DFT results

Hf4CN3 in Pm-3m, #221 | DFT-PBEsol (remark: doubtful) | density of states within about 0.4 eV of the Fermi level 0.259 states/eV per atom | energy of mixing from HfC and HfN in the Fm-3m structure -38.87 meV/atom
ScTiN2 in P4/nmm, #129, 2 + 2 superlattice | DFT (LDA) | density of states within about 0.4 eV of the Fermi level 0.272 states/eV per atom
LaSn2Pb in P4/mmm | DFT (LDA) (remark: doubtful) | density of states within about 0.4 eV of the Fermi level 0.538 states/eV per atom
A15 Nb3Ga in Pm-3n | DFT (r2SCAN) | density of states within about 0.4 eV of the Fermi level 1.210 states/eV per atom | highest zone-centre vibration of the computed cell 204.0 cm⁻¹
AgIr3 in Pm-3m, #221 | DFT (r2SCAN) | density of states within about 0.4 eV of the Fermi level 1.403 states/eV per atom
rock-salt TiC in Fm-3m | DFT (r2SCAN) | density of states within about 0.4 eV of the Fermi level 0.140 states/eV per atom | Drude plasma energy (mean over directions) 3.835 eV | resistivity times mean free path, ρλ (mean over directions) 23.14 10⁻¹⁶ Ω m²
RuRh3 in Pm-3m, #221 | optB86b-vdW | density of states within about 0.4 eV of the Fermi level 1.275 states/eV per atom | energy of mixing from Rh and Ru in the Fm-3m structure 6.666 meV/atom
RuC2 in Pmmn, on the lattice of RuB2 | DFT (r2SCAN) | density of states within about 0.4 eV of the Fermi level 0.370 states/eV per atom | Drude plasma energy (mean over directions) 6.855 eV | resistivity times mean free path, ρλ (mean over directions) 7.971 10⁻¹⁶ Ω m²
PdBiSe in P213 | AM05 | density of states within about 0.4 eV of the Fermi level 0.412 states/eV per atom
TiRu in R-3m | DFT-PBEsol | density of states within about 0.4 eV of the Fermi level 0.290 states/eV per atom | shear modulus (Hill average) 115.4 GPa | Young's modulus (Hill average) 297.5 GPa | highest zone-centre vibration of the computed cell 281.2 cm⁻¹ | Poisson's ratio (Hill average) 0.288 | longitudinal speed of sound in a polycrystal 6.655 km/s
CsCl-type CoAl | DFT-PBEsol (remark: doubtful) | density of states within about 0.4 eV of the Fermi level 0.430 states/eV per atom
CdPb in P4/mmm, #123 | DFT (r2SCAN) | density of states within about 0.4 eV of the Fermi level 0.394 states/eV per atom